DFT results

compound	case	functional	remark	result
Al(C2H5)3* + NiCl2* -> Al(C2H5)3Cl* + NiCl* on Al/Ni-terminated NiAl (110)	-	harmonic transition-state theory on optB88-vdW//rev-vdW-DF2	the same calculation in rev-vdW-DF2 missed its lab check on barriers; the saddle is only one stage's, and another may be higher; DFT didn't follow the whole path	base-10 logarithm of the per-site forward rate constant in s⁻¹ at 200 °C and unit coverages 5.2; base-10 logarithm of the per-site forward rate constant in s⁻¹ at 300 °C and unit coverages 6.8; base-10 logarithm of the per-site forward rate constant in s⁻¹ at 400 °C and unit coverages 7.9; base-10 logarithm of the per-site reverse rate constant in s⁻¹ at 300 °C and unit coverages 8.5
reaction AlCpCl2* → AlCpCl* + Cl* on Al-terminated Al3Ta(110)	-	harmonic transition-state theory on rev-vdW-DF2	this method missed its lab check on barriers	log10(kf/s⁻¹) at 200 °C 8.3; log10(kf/s⁻¹) at 300 °C 9.1; log10(kf/s⁻¹) at 400 °C 9.7; base-10 logarithm of the per-site reverse rate constant in s⁻¹ at 300 °C and unit coverages 12.6; log10 of the reactive sticking coefficient at 300 °C 0.0
dissociation of adsorbed C2H2 into adsorbed CHC and H on W(110)	-	harmonic transition-state theory on rev-vdW-DF2	this method missed its lab check on barriers	log10(kf/s⁻¹) at 200 °C 2.6; log10(kf/s⁻¹) at 300 °C 4.5; log10(kf/s⁻¹) at 400 °C 5.9; base-10 logarithm of the per-site reverse rate constant in s⁻¹ at 300 °C and unit coverages 3.6; log10 of the reactive sticking coefficient at 300 °C 0.0
bond scission in adsorbed HCN yielding CH* + N* on the Si/Ti-terminated (131) plane of the C54 polymorph of TiSi2 (Miller indices for a < b < c)	-	harmonic transition-state theory on RPBE//rev-vdW-DF2	the surface itself rearranges	log10(kf/s⁻¹) at 200 °C 6.2; log10(kf/s⁻¹) at 300 °C 7.4; log10(kf/s⁻¹) at 400 °C 8.2
dissociation of adsorbed CHCHCHCHCC into adsorbed CHCCHCHCC and H on Mo(110)	-	harmonic transition-state theory on RPBE//rev-vdW-DF2	-	log10(kf/s⁻¹) at 200 °C 11.1; log10(kf/s⁻¹) at 300 °C 11.5; log10(kf/s⁻¹) at 400 °C 11.7; base-10 logarithm of the per-site reverse rate constant in s⁻¹ at 300 °C and unit coverages 1.9
Cl loss from SiHCl2* to give SiHCl* and Cl* on the Si-terminated (210) facet of TiSi (axis convention b < c < a)	-	harmonic transition-state theory on optB88-vdW//rev-vdW-DF2	the same calculation in rev-vdW-DF2 missed its lab check on barriers	log10(kf/s⁻¹) at 200 °C 11.6; log10(kf/s⁻¹) at 300 °C 11.8; log10(kf/s⁻¹) at 400 °C 12.0; base-10 logarithm of the per-site reverse rate constant in s⁻¹ at 300 °C and unit coverages 10.7
the reaction WOF2* → WF2* + O* on Si-terminated tetragonal WSi2(112)	-	harmonic transition-state theory on r2SCAN+rVV10//rev-vdW-DF2	the same calculation in rev-vdW-DF2 missed its lab check on barriers	log10(kf/s⁻¹) at 200 °C 1.6; log10(kf/s⁻¹) at 300 °C 3.6; log10(kf/s⁻¹) at 400 °C 5.0; log10 of the reactive sticking coefficient at 300 °C 0.0
acac_ad + HCOOH_ad → Hacac_ad + HCOO_ad on the (0001) surface of Ru	Hacac: acetylacetone (enol), acac: acetylacetonate	harmonic transition-state theory on RPBE//rev-vdW-DF2	-	base-10 logarithm of the per-site forward rate constant in s⁻¹ at 200 °C and unit coverages 9.2; base-10 logarithm of the per-site forward rate constant in s⁻¹ at 300 °C and unit coverages 9.7; base-10 logarithm of the per-site forward rate constant in s⁻¹ at 400 °C and unit coverages 10.1; base-10 logarithm of the per-site reverse rate constant in s⁻¹ at 300 °C and unit coverages 7.1